copper indium tungsten oxide CuInW₂O₈ (P2) by PBEsol -> mean distance from the In site to its 6 nearest neighbours 2.153 Å
In₂Sb₂Se₃Te₃ (Cm) by PBE+D3(BJ) -> mean distance from the In site to its 6 nearest neighbours 2.950 Å